Crystal, System, Functional, Remark, Activation barrier from the adsorbed state [eV], Relative energy of the transition state (zero = separated reactants) [eV], "Ea,rev [eV]", "Overall barrier height, largest energy difference between any state and a later, higher one [eV]"
Si(001)-(2×1) with all other surface sites capped by Cl, "reaction Si2H6(g) → SiH3* + SiH3* (dissociative adsorption) at the two atoms of one dimer (bare Si and bare Si), lateral cell area of 2.36 nm²", RPBE//r2SCAN+rVV10, r2SCAN+rVV10 missed its lab check on barriers, 0.82, 0.86, 2.40, 0.86